Simulation summary

Within PBEsol (partly with r2SCAN force constants) + T-matrix and Boltzmann transport, As on Si's site in 3C-SiC (F-43m) (charge +1, no free-carrier scattering, 1e20 defects/cm³, 300 K, relaxation-time approximation) (remark: the same calculation in r2SCAN missed its lab check on dopants that give free carriers; the defect's scattering is probably a little low; may not be converged in the phonon mesh) is found to have a phonon frequency (below which 50% of the heat is carried) of 3.3 THz and a phonon mean free path (below which 50% of the heat is carried) of 790 nm.